First-principles data

gas-phase abstraction Ir(EtCp)(cod) + CH3 → Ir(cyclo[CH2CH2CHCHCH2CHCHCH])(EtCp) + CH4, cod: 1,5-cyclooctadiene
functional: ωB97X-D3(BJ)
C-H distance (reacting bond in the first reactant): 1.10 Å
C-H Mayer bond order (reacting bond in the first reactant): 0.94
Hirshfeld charge on the Ir in the first reactant: 0.19 e
Hirshfeld charge on the C at the reaction site in the first reactant: -0.08 e

reactant complex of the gas-phase abstraction Ni(tmeda)Cl2 + H → Ni(CH3N(CH3)CH2CHN(CH3)CH3)Cl2 + H2, doublet; tmeda: tetramethylethylenediamine
functional: ωB97X-D3(BJ)
C-H distance (bond that the reaction breaks): 1.10 Å
C-H Mayer bond order (bond that the reaction breaks): 0.91
H-H distance (bond that the reaction forms): 4.13 Å
H-H Mayer bond order (bond that the reaction forms): 0.00

reactant complex of the gas-phase abstraction Rh(EtCp)(chd) + H → Rh(cyclo[C(CH2CH2)CHCHCHCH])(chd) + H2, doublet; chd: 1,3-cyclohexadiene
functional: ωB97X-D3(BJ)
C-H distance (bond that the reaction breaks): 1.10 Å
C-H Mayer bond order (bond that the reaction breaks): 0.96
H-H distance (bond that the reaction forms): 2.85 Å
H-H Mayer bond order (bond that the reaction forms): 0.00

gaseous CHI2⁺, singlet, cation of: diiodomethyl radical
functional: ωB97X-D3(BJ)
C-H distance: 1.088 Å
C-I distance (center to ligand): 1.969 Å
H-C-I angle: 117 degrees
I-C-I angle: 126 degrees

reactant complex for gas-phase abstraction from Ga(CH3)3 by atomic hydrogen to give Ga(CH2)(CH3)2 and H2, spin-1/2 state
functional: ωB97X-D3(BJ)
C-H distance (bond that the reaction breaks): 1.09 Å
C-H Mayer bond order (bond that the reaction breaks): 0.96
H-H distance (bond that the reaction forms): 3.06 Å
H-H Mayer bond order (bond that the reaction forms): 0.00

abstraction SiCl(CH3)3(g) + H(g) → SiCl(CH2)(CH3)2(g) + H2(g)
functional: ωB97X-D3(BJ)
C-H distance (reacting bond in the first reactant): 1.10 Å
C-H Mayer bond order (reacting bond in the first reactant): 0.93
Hirshfeld charge on the C at the reaction site in the first reactant: -0.24 e

the transition state of the gas-phase abstraction Ga(C2H5)3 + OH → Ga(C2H4)(C2H5)2 + H2O, doublet path
functional: ωB97X-D3(BJ)
C-H distance (breaking bond): 1.36 Å
C-H Mayer bond order (breaking bond): 0.56
O-H distance (forming bond): 1.28 Å
O-H Mayer bond order (forming bond): 0.39

transition state of the gas-phase abstraction MoO2(acac)2 + H → MoO2(CH3C(O)CHC(CH2)O)(acac) + H2, doublet path; acac: acetylacetonate
functional: ωB97X-D3(BJ)
C-H distance (breaking bond): 1.32 Å
C-H Mayer bond order (breaking bond): 0.51
H-H distance (forming bond): 0.96 Å
H-H Mayer bond order (forming bond): 0.48

product complex of the gas-phase reaction Si(CH3)3(NHSi(CH3)3) + Si(O)(OSiH3)3 → Si(CH2)(CH3)2(NHSi(CH3)3) + Si(OH)(OSiH3)3, doublet; second reactant: a molecular model of a non-bridging oxygen, which is an Si-O radical; surface modeled: silica
functional: ωB97X-D3(BJ)
C-H distance (bond that the reaction breaks): 3.26 Å
C-H Mayer bond order (bond that the reaction breaks): 0.00
O-H distance (bond that the reaction forms): 0.98 Å
O-H Mayer bond order (bond that the reaction forms): 0.87

precursor complex for gas-phase conversion of CH3C(O)OH and Si(O)(OSiH3)3 into CH2C(O)OH and Si(OH)(OSiH3)3, doublet; second reactant: a molecular model of a non-bridging oxygen, which is an Si-O radical; surface modeled: silica
functional: ωB97X-D3(BJ)
C-H distance (bond that the reaction breaks): 1.10 Å
C-H Mayer bond order (bond that the reaction breaks): 0.96
O-H distance (bond that the reaction forms): 4.83 Å
O-H Mayer bond order (bond that the reaction forms): 0.00

gas-phase abstraction Cu(acac)2 + H → Cu(CH3C(O)CHC(CH2)O)(acac) + H2, acac: acetylacetonate
functional: ωB97X-D3(BJ)
C-H distance (reacting bond in the first reactant): 1.10 Å
C-H Mayer bond order (reacting bond in the first reactant): 0.95
Hirshfeld charge on the Cu in the first reactant: 0.65 e
Hirshfeld charge on the C at the reaction site in the first reactant: -0.11 e

prereaction complex for gas-phase formation of RuH(CH3)(CO)3 from Ru(CO)3 and CH4 by oxidative addition (OA), multiplicity = 1
functional: ωB97X-D3(BJ)
C-H distance (bond that the reaction breaks): 1.13 Å
C-H Mayer bond order (bond that the reaction breaks): 0.86
Ru-C distance (bond that the reaction forms): 2.41 Å
Ru-C Mayer bond order (bond that the reaction forms): 0.20
Ru-H distance (bond that the reaction forms): 2.05 Å
Ru-H Mayer bond order (bond that the reaction forms): 0.15

gas-phase abstraction Al(CH3CH(CH3)O)(CH3)2 + CH3 → Al(CH3C(CH3)O)(CH3)2 + CH4
functional: ωB97X-D3(BJ)
C-H distance (reacting bond in the first reactant): 1.11 Å
C-H Mayer bond order (reacting bond in the first reactant): 0.92
Hirshfeld charge on the Al in the first reactant: 0.61 e
Hirshfeld charge on the C at the reaction site in the first reactant: 0.03 e

the transition state of the gas-phase oxidative addition Ru(CO)4 + CH4 → RuH(CH3)(CO)4, singlet path
functional: ωB97X-D3(BJ)
C-H distance (breaking bond): 1.49 Å
C-H Mayer bond order (breaking bond): 0.35
Ru-C distance (forming bond): 2.30 Å
Ru-C Mayer bond order (forming bond): 0.59
Ru-H distance (forming bond): 1.64 Å
Ru-H Mayer bond order (forming bond): 0.64

gaseous CHFClI, name: chlorofluoroiodomethane
functional: ωB97X-D3(BJ)
C-H distance: 1.086 Å
C-F distance: 1.353 Å
C-Cl distance: 1.754 Å
C-I distance: 2.126 Å
Cl-C-F angle: 110 degrees
Cl-C-H angle: 109 degrees

the gas-phase abstraction Ir(MeCp)(chd) + NH2 → Ir(cyclo[CH2CHCHCHCHCH])(MeCp) + NH3, chd: 1,3-cyclohexadiene
functional: ωB97X-D3(BJ)
C-H distance (reacting bond in the first reactant): 1.11 Å
C-H Mayer bond order (reacting bond in the first reactant): 0.93
Hirshfeld charge on the Ir in the first reactant: 0.15 e
Hirshfeld charge on the C at the reaction site in the first reactant: -0.08 e

Si(OCH3)3(CH2CH2CH2)···Si(OH)(OSiH3)3 product complex formed from Si(OCH3)3(CH2CH2CH3) and Si(O)(OSiH3)3 in the gas phase, doublet; second reactant: a molecular model of a non-bridging oxygen, which is an Si-O radical; surface modeled: silica
functional: ωB97X-D3(BJ)
C-H distance (bond that the reaction breaks): 3.31 Å
C-H Mayer bond order (bond that the reaction breaks): 0.00
O-H distance (bond that the reaction forms): 0.98 Å
O-H Mayer bond order (bond that the reaction forms): 0.91

transition state of the gas-phase abstraction Co(tmeda)Cl2 + H → Co(CH3N(CH3)CH2CHN(CH3)CH3)Cl2 + H2, triplet path; tmeda: tetramethylethylenediamine
functional: ωB97X-D3(BJ)
remark: spin-contaminated
C-H distance (breaking bond): 1.42 Å
C-H Mayer bond order (breaking bond): 0.43
H-H distance (forming bond): 0.99 Å
H-H Mayer bond order (forming bond): 0.46

the reactant complex of the gas-phase abstraction Rh(Me-amd)(CO)2 + OH → Rh(CH3NC(CH3)NCH2)(CO)2 + H2O, doublet; Me-amd: N,N'-dimethylacetamidinate
functional: ωB97X-D3(BJ)
C-H distance (bond that the reaction breaks): 1.10 Å
C-H Mayer bond order (bond that the reaction breaks): 0.95
O-H distance (bond that the reaction forms): 2.83 Å
O-H Mayer bond order (bond that the reaction forms): 0.00

reactant complex of the gas-phase abstraction Ru(chd)(CO)3 + H → Ru(cyclo[CH2CHCHCHCHCH])(CO)3 + H2, doublet; chd: 1,3-cyclohexadiene
functional: ωB97X-D3(BJ)
C-H distance (bond that the reaction breaks): 1.11 Å
C-H Mayer bond order (bond that the reaction breaks): 0.92
H-H distance (bond that the reaction forms): 2.05 Å
H-H Mayer bond order (bond that the reaction forms): 0.00

gaseous vtms, vtms: vinyltrimethylsilane, SiC5H12
functional: PBE0-D3(BJ)
C-H distance: 1.09 Å
C-C distance: 1.33 Å
shortest Si-C distance: 1.870 Å
longest Si-C distance: 1.88 Å

gas-phase reaction HN(CH3)2 + Si(O)(OSiH3)3 → CH3NHCH2 + Si(OH)(OSiH3)3, second reactant: a molecular model of a non-bridging oxygen, which is an Si-O radical; surface modeled: silica
functional: ωB97X-D3(BJ)
C-H distance (reacting bond in the first reactant): 1.10 Å
C-H Mayer bond order (reacting bond in the first reactant): 0.97
Hirshfeld charge on the C at the reaction site in the first reactant: -0.08 e

precursor complex for gas-phase conversion of Si(OCH3)3(CH2CH2CH3) and Si(O)(OSiH3)3 into Si(OCH3)3(CH2CH2CH2) and Si(OH)(OSiH3)3, doublet; second reactant: a molecular model of a non-bridging oxygen, which is an Si-O radical; surface modeled: silica
functional: ωB97X-D3(BJ)
C-H distance (bond that the reaction breaks): 1.10 Å
C-H Mayer bond order (bond that the reaction breaks): 0.97
O-H distance (bond that the reaction forms): 5.12 Å
O-H Mayer bond order (bond that the reaction forms): 0.00

transition state of the gas-phase abstraction Mo(PhEt)2 + H → Mo(cyclo[C(CHCH3)CHCHCHCHCH])(PhEt) + H2, doublet path; PhEt: ethylbenzene
functional: ωB97X-D3(BJ)
C-H distance (breaking bond): 1.32 Å
C-H Mayer bond order (breaking bond): 0.50
H-H distance (forming bond): 0.97 Å
H-H Mayer bond order (forming bond): 0.47

CH2CH2SH···Si(OH)(OSiH3)3 product complex formed from CH3CH2SH and Si(O)(OSiH3)3 in the gas phase, doublet; second reactant: a molecular model of a non-bridging oxygen, which is an Si-O radical; surface modeled: silica
functional: ωB97X-D3(BJ)
C-H distance (bond that the reaction breaks): 3.10 Å
C-H Mayer bond order (bond that the reaction breaks): 0.00
O-H distance (bond that the reaction forms): 0.97 Å
O-H Mayer bond order (bond that the reaction forms): 0.89

the transition state of the gas-phase reaction SiCl3(CH2CH2CH3) + Si(O)(OSiH3)3 → SiCl3(CH2CH2CH2) + Si(OH)(OSiH3)3, doublet path; second reactant: a molecular model of a non-bridging oxygen, which is an Si-O radical; surface modeled: silica
functional: ωB97X-D3(BJ)
C-H distance (breaking bond): 1.16 Å
C-H Mayer bond order (breaking bond): 0.81
O-H distance (forming bond): 1.49 Å
O-H Mayer bond order (forming bond): 0.19

transition structure for RhH(CH3)Cl(CO) formation from RhCl(CO) and CH4 by gas-phase oxidative addition, reaction path with spin multiplicity 1
functional: ωB97X-D3(BJ)
C-H distance (breaking bond): 1.48 Å
C-H Mayer bond order (breaking bond): 0.34
Rh-C distance (forming bond): 2.10 Å
Rh-C Mayer bond order (forming bond): 0.76
Rh-H distance (forming bond): 1.54 Å
Rh-H Mayer bond order (forming bond): 0.69

vapor-phase conversion of Al(C2H5)3 and OH into Al(C2H4)(C2H5)2 and H2O by an abstraction mechanism
functional: ωB97X-D3(BJ)
C-H distance (reacting bond in the first reactant): 1.10 Å
C-H Mayer bond order (reacting bond in the first reactant): 0.96
Hirshfeld charge on the Al in the first reactant: 0.57 e
Hirshfeld charge on the C at the reaction site in the first reactant: -0.12 e

precursor complex for gas-phase conversion of SiCl3(CH2CH2CH3) and Si(O)(OSiH3)3 into SiCl3(CH2CH2CH2) and Si(OH)(OSiH3)3, doublet; second reactant: a molecular model of a non-bridging oxygen, which is an Si-O radical; surface modeled: silica
functional: ωB97X-D3(BJ)
C-H distance (bond that the reaction breaks): 1.10 Å
C-H Mayer bond order (bond that the reaction breaks): 0.97
O-H distance (bond that the reaction forms): 3.59 Å
O-H Mayer bond order (bond that the reaction forms): 0.00

reactant complex of the gas-phase abstraction Rh(Me-amd)(CO)2 + OH → Rh(CH3NC(CH2)NCH3)(CO)2 + H2O, doublet; Me-amd: N,N'-dimethylacetamidinate
functional: ωB97X-D3(BJ)
C-H distance (bond that the reaction breaks): 1.10 Å
C-H Mayer bond order (bond that the reaction breaks): 0.93
O-H distance (bond that the reaction forms): 2.97 Å
O-H Mayer bond order (bond that the reaction forms): 0.00

gas-phase abstraction Pt(CH3)2(cod) + Cl → Pt(CH2)(CH3)(cod) + HCl, cod: 1,5-cyclooctadiene
functional: ωB97X-D3(BJ)
C-H distance (reacting bond in the first reactant): 1.10 Å
C-H Mayer bond order (reacting bond in the first reactant): 0.96
Hirshfeld charge on the Pt in the first reactant: 0.36 e
Hirshfeld charge on the C at the reaction site in the first reactant: -0.27 e

the reactant complex of the gas-phase abstraction Ru(EtCp)(dmpd) + OH → Ru(CH3C(CH2)CHC(CH2)CH2)(EtCp) + H2O, doublet; dmpd: 2,4-dimethylpentadienyl
functional: ωB97X-D3(BJ)
C-H distance (bond that the reaction breaks): 1.10 Å
C-H Mayer bond order (bond that the reaction breaks): 0.96
O-H distance (bond that the reaction forms): 2.65 Å
O-H Mayer bond order (bond that the reaction forms): 0.00